Calculated properties

According to G0W0@ωB97X-D3(BJ)//ωB97X-D3(BJ), gaseous Hf(iPr)Cl3 (name: trichloro(isopropyl)hafnium) (remark: not checked against measurements) has a binding energy of occupied level 1 (counted from the highest, with levels of like energy grouped) of 9.6 eV, a binding energy of occupied level 2 (counted from the highest, with levels of like energy grouped) of 11.9 eV, a binding energy of occupied level 3 (counted from the highest, with levels of like energy grouped) of 12.2 eV, a binding energy of occupied level 4 (counted from the highest, with levels of like energy grouped) of 12.5 eV, a binding energy of occupied level 5 (counted from the highest, with levels of like energy grouped) of 12.5 eV and a binding energy of occupied level 6 (counted from the highest, with levels of like energy grouped) of 12.7 eV.
According to r²SCAN+rVV10, polar orthorhombic (Pca21) Hf0.5Zr0.5O2 with Gd on 6.25% of the cation sites and compensating vacancies on 1.56% of the O sites ((001) film at +2% biaxial strain, one quasi-random Hf15Zr15Gd2O63 cell, uniform polarization reversal with the polar and spacer layers swapping roles) (remark: 4f levels left out) has a volume per cation site (at the transition state) of 35.19 Å³ and a calculated band gap (at the transition state) of 3.8 eV.
At the harmonic transition-state theory on optB88-vdW//rev-vdW-DF2 level, the reaction SiH3Cl* → SiH2Cl* + H* on Si-terminated NbSi2(10-12) precovered with 3.9 N(CH3)2 per nm² (1.53 nm² cell) (remark: the same calculation in rev-vdW-DF2 missed its lab check on clean surfaces' barriers; the layer rearranges into a higher form than its reference, and a lower one may exist) shows a log10 of the backward rate constant in s⁻¹ (300 °C, per site at unit coverages) of 5.9.
At the GGA-PBEsol level, tetragonal (P42/nmc) ZrO2 with Ga on 6.25% of the cation sites and V on 6.25% of the cation sites (stress-free, one quasi-random Zr28Ga2V2O64 cell) (remark: the same calculation in r2SCAN+rVV10 missed its lab check; the tetragonal cell is distorted, and is tetragonal only on average) shows an energy relative to the monoclinic phase of 11.9 meV per formula unit.
According to binary-encounter-Bethe (BEB) theory on G0W0 levels//ωB97X-D3(BJ), gaseous Rh(NMe2)3 (name: tris(dimethylamido)rhodium) (remark: not checked against measurements) has a total electron-impact ionization cross section at 8 eV of 0.362 Å², a total electron-impact ionization cross section at 10 eV of 2.06 Å², a total electron-impact ionization cross section at 12 eV of 3.88 Å², a total electron-impact ionization cross section at 15 eV of 7.46 Å², a total electron-impact ionization cross section at 20 eV of 15.0 Å² and a total electron-impact ionization cross section at 30 eV of 25.4 Å².
According to r²SCAN+rVV10, Rh/β-Mo2N(001) (single adatom, clean surface) (remark: this method missed its lab check on barriers; the slab's magnetism may be an artefact) has a hopping diffusion barrier in the easiest direction of 0.996 eV and a hopping diffusion barrier in the second easiest direction of 1.036 eV.
At the rev-vdW-DF2//r²SCAN+rVV10 level, the reaction H2O(g) → O(surface) + H2(g) on 14.9 O/nm² adsorbed on the initially bare 4H-SiC (11-20) surface (cell area 1.07 nm²) (remark: r2SCAN+rVV10 missed its lab check on metals; a lower structure may exist; a rebuilt layer, which a real surface needn't reach) shows a mean reaction energy (from zero up to this coverage) of -1.42 eV.
At the r²SCAN level, heavily doped AlP (F-43m) with 3.12% substitution of Al by Si ([Si] = 7.6×10²⁰ cm⁻³) (periodic neutral impurities, r2SCAN lattice of the undoped host, spin-orbit coupling neglected) (remark: the same calculation in HSE06 missed its lab check) shows a calculated change in the band gap (undoped host with as many electrons in jellium) of -0.011 eV, an optical effective mass (undoped host with as many electrons in jellium) of 0.421 m_e and a unscreened plasma energy (undoped host with as many electrons in jellium) of 1.58 eV.
According to r²SCAN+rVV10 + transition-state theory with a kT/h prefactor, a Ge dangling bond (backed by two Si and one Ge) near the interface of SiO2 on relaxed Si0.25Ge0.75(001) (0.9 Å into the Si0.25Ge0.75 from interface 1, total charge 0, reaction: Ge• + H2O → Ge-OH + H) (remark: one path at one site in one model; the released atom ends up bonded, not free; the products have a lower arrangement; not checked against measurements) has a log10 of the zero-point-corrected reverse rate per second (at 125 °C) of 8.1 and a log10 of the zero-point-corrected reverse rate per second (at 400 °C) of 10.3.
According to r²SCAN, cleavage through a sheet of F on Si sites in the (111) plane of CoSi2 in Fm-3m (fluorite-type structure, 2.05 F per nm² or 1 per 4 primitive cells of the plane, neutral cell, cut between atomic planes 1.53 Å apart, with Si outermost on both sides, with F in the crystal before cleaving) has a Bader charge of F of -0.72 e, a shortest F-Co distance of 2.252 Å and an expansion normal to the sheet of -0.01 Å.
According to rev-vdW-DF2, solid Fe(C14H16) (C14H16 has SMILES CC(CCc1ccc[cH-]1)c1ccc[cH-]1) (4 formula units per primitive cell of the P21/c molecular crystal) (remark: this method missed its lab check on differences between like compounds) has a change in zero-point energy on sublimation of -3.8 kJ/mol.
According to HISS, near-interface oxygen vacancy in a-La2O3/a-HfO2 (site in the amorphous HfO2 film, 0.4 Å off interface 2, bonds to 3 hafnium and 1 lanthanum) (remark: one site in one model; the glass itself may hold the carrier; the same calculation in HSE06 missed its lab check) has a transition level above valence band of amorphous La2O3 (0/-1) of 4.75 eV.
At the DD-RSH-CAM level, Ca on Ge's site in Ge4SeS3 in P-1 (an ordered alloy, on the 2i site with 3 S neighbours at a mean 2.44 Å) shows a distance from the Ca atom to its nearest neighbour, S (charge 0) of 2.77 Å and a displacement of the Ca atom from the lattice site (charge 0) of 0.38 Å.
At the r²SCAN on rescaled PBEsol geometries level, cleavage fracture along a (0001) sheet of F_i defects in Co in P63/mmc (4.78 F atoms/nm² (1 per 4 primitive surface cells), charge-neutral supercell, cleaved between atomic layers 1.98 Å apart) (remark: not checked against measurements) shows a change in the rigid work of separation per F atom (from the pure crystal's) of -3.80 eV, a peak traction (in rigid separation, estimated at PBEsol's peak opening) of 10.9 GPa and a relative change in the peak traction (from the pure crystal's, estimated at PBEsol's peak opening) of -68.7 %.
At the rev-vdW-DF2 level, atomic zirconium at the coherent boundary between (111)-oriented Cu and two-layer h-BN (0.66 nm² of interface per solute atom, surface cell ratio 1:1, relative rotation 0°, residual BN strain 0.7% / 0.7%) (remark: the same calculation in r2SCAN missed its lab check; an idealized interface, with no sites tried inside the BN) shows a Rice-Wang change in the work of separation per solute atom (negative if embrittling) (solute on the Cu fracture surface) of 0.24 eV.
According to ωB97M-V/SMD//B3LYP-D4 with no outer waters, the [Co(C2H3O2)2(H2O)4]⁺ cation in water (octahedral, singlet, ligand bound by 2 carboxyl O; ligand, in any protonation state: acetate) has a HOMO energy of -10.752 eV, a LUMO energy (may be a diffuse state) of -0.648 eV, a continuum solvation energy of -316.0 kJ/mol and a dipole moment (about the center of mass) of 5.50 D.